{"formula": "AlPd4RuI2", "case": "nanosheet", "xc": "PBEsol", "density of states within about 0.2 eV of the Fermi level [states/eV per atom]": 0.877}
{"formula": "Sn2LiB4", "sg": "Amm2", "xc": "r2SCAN+rVV10", "remark": "doubtful", "density of states within about 0.2 eV of the Fermi level [states/eV per atom]": 0.292}
{"formula": "Nb2CN", "sg": "P4/nmm", "case": "+1.5% uniaxial strain parallel to [001]", "xc": "PBE", "density of states within about 0.2 eV of the Fermi level [states/eV per atom]": 0.437, "energy relative to the unstrained cell [meV/atom]": 3.996, "uniaxial stress, positive in tension [GPa]": 7.781}
{"formula": "Sr2TiRuO6", "sg": "I4/m", "case": "+1% biaxial strain in the (100) plane, other dimensions held", "xc": "PBE", "density of states within about 0.2 eV of the Fermi level [states/eV per atom]": 0.599, "energy relative to the unstrained cell [meV/atom]": 2.769, "mean in-plane stress, positive in tension [GPa]": 3.857}